{"formula": "rhombohedral Al₃CuNi(112̄0) surface", "sg": "No. 160", "case": "8.3 Å film", "xc": "HSE", "remark": "doubtful: it includes the strain energy of another functional's geometry", "surface energy per unit area [J/m²]": 1.39}
{"formula": "rhombohedral Mo₂Ti₃(0001) surface", "sg": "No. 166", "case": "18.3 Å film", "xc": "r²SCAN", "surface energy per unit area [J/m²]": 2.45}
{"formula": "FeNi5", "sg": "P4/mmm", "case": "(110) surface, 5.2 Å film", "xc": "r²SCAN+rVV10", "surface energy per unit area [J/m²]": 2.86}
{"formula": "hexagonal AlInLa(112̄0) surface", "sg": "No. 187", "case": "4.8 Å film", "xc": "AM05", "remark": "doubtful: it includes the strain energy of another functional's geometry", "surface energy per unit area [J/m²]": 1.16}